Computed values

Calculations on SiBrCH3 adsorbed on C54-TiSi2(111) with Si termination with optB88-vdW//rev-vdW-DF2 (remark: the same calculation in rev-vdW-DF2 missed its lab check) yield a formation energy (against CH4(g), SiH4(g), HBr(g) and H2(g)) of -1.16 eV.